DFT results

TaVO5 (space group P4/n), temperature: 300 by Boltzmann equation in PET-MAD, on a structure that the potential relaxed and DFT didn't -> average lattice thermal conductivity at 300 K from the Boltzmann transport equation with a machine-learned potential 5.92 W/m·K, phonon thermal conductivity in the direction of highest conductivity at 300 K from Boltzmann transport calculations with an ML potential 6.23 W/m·K, lowest directional lattice thermal conductivity at 300 K from the Boltzmann transport equation with a machine-learning interatomic potential 5.29 W/m·K, κ_L,max/κ_L,min at 300 K (MLIP, BTE) 1.18, orientation-averaged phonon thermal conductivity at 300 K excluding phonon-isotope scattering (BTE with MLIP force constants) 5.92 W/m·K, average phonon linewidth as a percentage of frequency at 300 K from a BTE calculation with a machine learning potential (MLP) 2.33 %
ZnIn3SnP5 (space group C222, orthorhombic), temperature: 300 by Boltzmann equation in PET-MAD, on a structure that the potential relaxed and DFT didn't -> average lattice thermal conductivity at 300 K from the Boltzmann transport equation with a machine-learned potential 29.13 W/m·K, phonon thermal conductivity in the direction of highest conductivity at 300 K from Boltzmann transport calculations with an ML potential 31.05 W/m·K, lowest directional lattice thermal conductivity at 300 K from the Boltzmann transport equation with a machine-learning interatomic potential 25.88 W/m·K, κ_L,max/κ_L,min at 300 K (MLIP, BTE) 1.20, orientation-averaged phonon thermal conductivity at 300 K excluding phonon-isotope scattering (BTE with MLIP force constants) 31.02 W/m·K, four-phonon scattering rate normalized to the total rate for heat-carrying phonons at 300 K (BTE with MLP force constants) 21.8 %